PET-OMAD-S+D3(BJ) (machine-learned potential) run on W₄Se₅Te₃ in Cm, monoclinic, +1.6% biaxial strain in the (100) plane, other dimensions held finished: ΔE vs. the undeformed cell = 7.304 meV/atom, average in-plane stress (σ_xx + σ_yy)/2 (tensile > 0) = 3.457 GPa
DFT-PBEsol run on CuPt-ordered In₂PAs, -1% biaxial strain in the (0001) plane finished: ΔE vs. the undeformed cell = 2.505 meV/atom, average in-plane stress (σ_xx + σ_yy)/2 (tensile > 0) = -1.326 GPa
SevenNet-l3i5 (machine-learned potential) run on InKRb₂F₆ in Fm-3m, cubic, +1.2% biaxial strain in the (001) plane finished: ΔE vs. the undeformed cell = 1.280 meV/atom, average in-plane stress (σ_xx + σ_yy)/2 (tensile > 0) = 0.820 GPa
PET-MAD-S 1.6 (machine-learned potential) run on Nb₄ZrC₂N₃ in R3m, rhombohedral, -1.6% biaxial strain in the (0001) plane finished: ΔE vs. the undeformed cell = 6.187 meV/atom, average in-plane stress (σ_xx + σ_yy)/2 (tensile > 0) = -5.033 GPa
PET-OMat-S (machine-learned potential) run on W₂NbTaO₈ in Cmm2, orthorhombic, -2% biaxial strain in the (010) plane (remark: doubtful: it relaxed to a cell whose proportions differ from the given one's by over 8%) finished: ΔE vs. the undeformed cell = 15.84 meV/atom, average in-plane stress (σ_xx + σ_yy)/2 (tensile > 0) = -10.53 GPa
PET-OMAD-S (machine-learned potential) run on SnAl₂Ga₂O₈ in C2/m, monoclinic, +1% uniaxial strain along [001] finished: ΔE vs. the undeformed cell = 0.743 meV/atom, uniaxial stress (tension positive) = 2.265 GPa
DFT-PBEsol run on alpha-MgSO₄, -1.5% biaxial strain in the (001) plane finished: ΔE vs. the undeformed cell = 3.574 meV/atom, average in-plane stress (σ_xx + σ_yy)/2 (tensile > 0) = -3.074 GPa
DFT (LDA) run on SnCd₇ in P4/mmm, tetragonal, +4.5% shear strain between [001] and [100] (remark: doubtful) finished: ΔE vs. the undeformed cell = -0.956 meV/atom
DFT-PBE run on Al₃Mg in Cmmm, orthorhombic, -3% biaxial strain in the (001) plane (remark: doubtful) finished: ΔE vs. the undeformed cell = 13.46 meV/atom
DFT-PBE run on GeC₅Si₂ in Cm, monoclinic, -1% uniaxial strain along [100] finished: ΔE vs. the undeformed cell = 1.756 meV/atom, uniaxial stress (tension positive) = -5.747 GPa
PET-OMat-S (machine-learned potential) run on Cs2SnI6 in Fm-3m, -2.25% uniaxial strain along [111] finished: ΔE vs. the undeformed cell = 0.891 meV/atom, uniaxial stress (tension positive) = -0.276 GPa
GFN1-xTB (tight binding) run on Al₃Ga₂InP₆ in Cm, monoclinic, -0.8% uniaxial strain along [001] finished: ΔE vs. the undeformed cell = 0.288 meV/atom, uniaxial stress (tension positive) = -0.510 GPa
GFN1-xTB (tight binding) run on Ti in Fm-3m, +3% biaxial strain in the (110) plane, other dimensions held finished: ΔE vs. the undeformed cell = 36.15 meV/atom, average in-plane stress (σ_xx + σ_yy)/2 (tensile > 0) = 9.135 GPa
DFT (r2SCAN) run on cubic Ag₂O in Pn-3m, cubic, +1.2% shear strain between [001] and [110] finished: ΔE vs. the undeformed cell = -0.013 meV/atom, τ_shear = -0.012 GPa
MACE-MPA-0+D3(BJ) (machine-learned potential) run on In₄Ba₅S₇Te₄ in Imm2, orthorhombic, +2% biaxial strain in the (001) plane, other dimensions held finished: ΔE vs. the undeformed cell = 6.639 meV/atom, average in-plane stress (σ_xx + σ_yy)/2 (tensile > 0) = 1.589 GPa
DFT-PBE run on LiPS3 in C2/m, +1% uniaxial strain along [010] finished: ΔE vs. the undeformed cell = 0.042 meV/atom, uniaxial stress (tension positive) = 0.188 GPa